Computed values

Task: estimate the PET-MAD-S 1.6 (machine-learned potential) result for the monoclinic Ga2BaAs2(010) surface (No. 14) (4.9 Å thick film).
Answer: E_surf 0.7 J/m2

Task: estimate the CHGNet 0.3.0+D3(BJ) (machine-learned potential) result for the trigonal SnRb2F6(10-10) surface (No. 164) (5.4 Å thick film).
Answer: E_surf 0.3 J/m2

Q: What does r2SCAN give for the orthorhombic ordered Sn0.5Ge0.5O2(010) surface (No. 65) (6.6 Å thick film) (remark: doubtful: it includes the strain energy of another functional's geometry)?
A: The E_surf is 1.2 J/m2.

Q: What does PBE+rVV10L give for the rhombohedral CuAl(10-10) surface (No. 166) (4.8 Å thick film) (remark: doubtful: it includes the strain energy of another functional's geometry)?
A: The E_surf is 1.2 J/m2.

Q: What does PBEsol give for the orthorhombic PdHfSi(001) surface (No. 62) (15.0 Å thick film)?
A: The E_surf is 2.6 J/m2.

Task: estimate the PBEsol result for the (100) surface of ZrNiSi2 (Pmn21) (7.7 Å film) (remark: doubtful: it includes the strain energy of another functional's geometry).
Answer: E_surf 1.6 J/m2

Task: estimate the PBEsol result for the (010) surface of HfZrO4 (Pc) (5.2 Å film).
Answer: E_surf 1.3 J/m2

Q: What does MACE-MPA-0+D3(BJ) (machine-learned potential) give for the (010) surface of SnSiO4 (Pc) (16.0 Å film)?
A: The E_surf is 0.8 J/m2.

Task: estimate the rev-vdW-DF2 result for the monoclinic ordered CoGe0.5Si0.5(100) surface (No. 4) (9.1 Å thick film) (remark: doubtful: it includes the strain energy of another functional's geometry).
Answer: E_surf 1.7 J/m2

Task: estimate the PBEsol result for the tetragonal Hf3C2N(110) surface (No. 139) (4.6 Å thick film).
Answer: E_surf 2.0 J/m2

Q: What does PBE give for the (100) surface of AlSb (I-4m2) (8.2 Å film)?
A: The E_surf is 0.5 J/m2.

Q: What does PET-OMat-S (machine-learned potential) give for the monoclinic ordered ZnS0.6Se0.4(100) surface (No. 5) (17.3 Å thick film)?
A: The E_surf is 0.7 J/m2.

Task: estimate the PBE result for the orthorhombic ordered Zr0.5Ti0.5Si2(110) surface (No. 22) (8.6 Å thick film).
Answer: E_surf 2.0 J/m2

Q: What does PBE give for the trigonal CrPtSb2(10-10) surface (No. 164) (10.7 Å thick film) (remark: doubtful: it includes the strain energy of another functional's geometry)?
A: The E_surf is 0.6 J/m2.

Q: What does optB86b-vdW give for the (11-20) surface of ZnHgSeTe (R3m) (8.6 Å film) (remark: doubtful: it includes the strain energy of another functional's geometry)?
A: The E_surf is 0.2 J/m2.

Task: estimate the PET-OMat-S (machine-learned potential) result for the trigonal CV2(11-20) surface (No. 164) (5.7 Å thick film).
Answer: E_surf 3.4 J/m2

Task: estimate the LDA result for the (11-20) surface of ZnGeN2 (R3m) (4.8 Å film) (remark: doubtful: it includes the strain energy of another functional's geometry).
Answer: E_surf 1.8 J/m2

Task: estimate the r2SCAN result for the trigonal WTaN2(11-20) surface (No. 156) (9.1 Å thick film) (remark: doubtful: it includes the strain energy of another functional's geometry).
Answer: E_surf 1.1 J/m2

Q: What does WC give for the hexagonal Lu(11-20) surface (No. 194) (5.2 Å thick film) (remark: doubtful: it includes the strain energy of another functional's geometry)?
A: The E_surf is 1.4 J/m2.

Task: estimate the PBE result for the rock-salt LaP(001) surface (9.1 Å thick film).
Answer: E_surf 0.6 J/m2

Q: What does PBE give for the monoclinic NbScY2O7(010) surface (No. 8) (4.8 Å thick film)?
A: The E_surf is 1.2 J/m2.

Q: What does PET-MAD-S 1.6 (machine-learned potential) give for the vacancy-ordered double perovskite SnCs2Cl6(110) surface (14.6 Å thick film)?
A: The E_surf is 0.1 J/m2.

Task: estimate the PET-OMat-S+D3(BJ) (machine-learned potential) result for the trigonal ordered In0.5Ga0.5As(11-20) surface (No. 156) (6.2 Å thick film).
Answer: E_surf 0.6 J/m2

Q: What does PBE give for the orthorhombic BiAlNiPd(100) surface (No. 31) (6.3 Å thick film)?
A: The E_surf is 0.9 J/m2.